When the band of the bend of SiH bonded to three Si (8 modes per cell) on Si(100)-2×1 saturated with one OH and one H per dimer (OH groups aligned on one side of the row) (cell area 1.2 nm²) is calculated with r²SCAN+rVV10, the intensity-weighted band centre (harmonic) is 614 1/cm and the harmonic frequency with H replaced by D is 454 1/cm.